DFT results

[r2SCAN, without spin-orbit coupling, averaged at 300 K, over all directions] orthorhombic Zn3WN4 (space group Pmn21): mean hole mass = 1.55 mₑ
[r2SCAN, averaged at 300 K, over all directions] SrSiO3 (space group Pm-3m): mean hole mass = 1.58 mₑ
[r2SCAN+rVV10, averaged at 300 K] tetragonal Cs3Sn2I7 (space group I4/mmm): mean hole mass = 0.13 mₑ
[r2SCAN, averaged at 300 K, over all directions] calcite LuBO3 (space group R-3c): mean hole mass = 1.56 mₑ
[r2SCAN+rVV10, averaged at 300 K] γ-In2Se3 (space group P61): mean hole mass = 2.10 mₑ
[r2SCAN+rVV10, averaged at 300 K] rhombohedral ScIn3O6 (space group R3): mean hole mass = 3.16 mₑ
[r2SCAN, averaged at 300 K, over all directions] monoclinic BaGe2O5 (space group C2/c): mean hole mass = 5.77 mₑ
[r2SCAN, averaged at 300 K, over all directions] monoclinic SrSi2O5 (space group C2/c): mean hole mass = 4.82 mₑ
[r2SCAN, without spin-orbit coupling, averaged at 300 K, over all directions] orthorhombic Rb2AgNbSe4 (space group Fddd): mean hole mass = 1.55 mₑ
[r2SCAN, averaged at 300 K, over all directions] β-ZrMo2O8: mean hole mass = 3.54 mₑ
[r2SCAN, averaged at 300 K, over all directions] cubic perovskite BaSiO3: mean hole mass = 1.67 mₑ
[r2SCAN+rVV10, without spin-orbit coupling, averaged at 300 K, over all directions] monoclinic AgMgInTe3 (space group Cm): mean hole mass = 0.54 mₑ
[r2SCAN+rVV10, averaged at 300 K] Sr3GeO (space group Pnma): mean hole mass = 0.27 mₑ
[r2SCAN+rVV10, without spin-orbit coupling, averaged at 300 K, over all directions] orthorhombic BaIn4Te7 (space group Pmn21): mean hole mass = 0.76 mₑ
[r2SCAN, averaged at 300 K, over all directions] post-perovskite CaPtO3: mean hole mass = 2.54 mₑ
[r2SCAN, averaged at 300 K, over all directions] orthorhombic BaTi4O9 (space group Pmmn): mean hole mass = 5.91 mₑ
[r2SCAN+rVV10, averaged at 300 K] olivine-type Cd2GeO4: mean hole mass = 2.26 mₑ
[r2SCAN+rVV10, averaged at 300 K] Ag2SnTe2Se (space group Cmc21): mean hole mass = 1.19 mₑ
[r2SCAN+rVV10, without spin-orbit coupling, averaged at 300 K, over all directions] rhombohedral AlAsO3 (space group R-3): mean hole mass = 1.24 mₑ
[r2SCAN, averaged at 300 K, over all directions] thortveitite-type In2Ge2O7: mean hole mass = 3.24 mₑ
[r2SCAN, averaged at 300 K, over all directions] perovskite CaSnO3: mean hole mass = 3.88 mₑ
[r2SCAN, averaged at 300 K, over all directions] monoclinic CaGe4O9 (space group C2): mean hole mass = 8.65 mₑ
[r2SCAN, averaged at 300 K, over all directions] orthorhombic SrSnO3 (space group Pnma): mean hole mass = 2.06 mₑ
[r2SCAN+rVV10, averaged at 300 K] triclinic KSnO2 (space group P-1): mean hole mass = 2.20 mₑ
[r2SCAN, averaged at 300 K, over all directions] fluorapatite (Ca5(PO4)3F): mean hole mass = 11.00 mₑ
[r2SCAN, averaged at 300 K, over all directions] HfW2O8 (space group C2/c): mean hole mass = 3.27 mₑ
[r2SCAN, averaged at 300 K, over all directions] orthorhombic BaCdS2 (space group Pnma): mean hole mass = 1.10 mₑ
[r2SCAN+rVV10, averaged at 300 K] ScInTe3 (space group Cmc21): mean hole mass = 0.56 mₑ
[r2SCAN, without spin-orbit coupling, averaged at 300 K, over all directions] orthorhombic Ca2Ge: mean hole mass = 0.47 mₑ
[r2SCAN+rVV10, averaged at 300 K] Ga4Se3S (space group P63mc): mean hole mass = 0.43 mₑ
[r2SCAN+rVV10, averaged at 300 K] monoclinic Ag2HgSnTe3S (space group Cm): mean hole mass = 0.48 mₑ
[a calculation of effective masses (r2SCAN on HSE06+D3's structure, without spin-orbit coupling)] GeIBr (space group P3m1): mean hole mass = 1.20 mₑ, hole mass in the lightest direction = 1.06 mₑ, hole mass in the heaviest direction = 1.29 mₑ, density-of-states mass of the holes = 4.54 mₑ, holes' distance to the next band at their edge = 1.00 eV, holes' least distance to the next band, among the states near their edge = 0.88 eV